First-principles data

We ran MS-PBEl on Ta4Ru5 (space group I4/mmm, no. 139) (remark: doubtful: it includes the strain energy of another functional's geometry) and found that its formation energy per atom is -0.27 eV/atom.